compound	space group	theory	effective LO phonon energy ħω_LO [meV]
SrGaAlSe4	P4/nbm	r2SCAN+rVV10 and r2SCAN	27
SrLaSbTe	R3m	r2SCAN+rVV10 and r2SCAN	20
LaAu3Sc4O12	Im-3	r2SCAN	60
low-temperature argyrodite Li6AsS5I	-	r2SCAN	39
Ba2Mg2Sb3	C2/m	r2SCAN+rVV10 and r2SCAN	19
ordered Mg0.2Cd0.8Se	R3m	r2SCAN+rVV10 and r2SCAN	28
Hf2N2S	Immm	r2SCAN	67
post-perovskite CaPtO3	-	r2SCAN	58
Hg2PCl2	C2/m	r2SCAN+rVV10 and r2SCAN	15
Mg3MoN4	Pmn21	r2SCAN	85
BaTe4O9	C2/c	r2SCAN	49
hexagonal La2O2S	P-3m1	r2SCAN	55
Ho3CuSiS7	P6_3	r2SCAN	31
Ba2TeSe2	I4/mmm	r2SCAN+rVV10 and r2SCAN	20
HfFeIrAl	F-43m	r2SCAN	33
olivine-type Er2ZnS4	-	r2SCAN	36
BP	R-3m	r2SCAN	82
Cu2SiS3	Cmc2_1	r2SCAN	51
Al2BiSb	I-42d	r2SCAN+rVV10 and r2SCAN	36
Sr2MoO5	P1	r2SCAN	49
Mg2ZnTeO6	R3	r2SCAN	66
Nd2AlO3N	I4mm	r2SCAN	68
orthorhombic CsPbCl3	Pnma	r2SCAN+rVV10 and r2SCAN	26
CaGeS2	Pmc2_1	r2SCAN	30
Ga5P3Se3	Pmm2	r2SCAN	31
ZnIn2GeO6	R3	r2SCAN	66
ThP2S6	P4_2/m	r2SCAN+rVV10 and r2SCAN	31
K3BP2	C2/c	r2SCAN+rVV10 and r2SCAN	25
SrCuScS3	Cmcm	r2SCAN	36
La6MgGe2Se14	P3	r2SCAN+rVV10 and r2SCAN	24
ordered CdSe0.8S0.2	P3m1	r2SCAN+rVV10 and r2SCAN	28
LaAgSnTe3	P2_1/m	r2SCAN+rVV10 and r2SCAN	17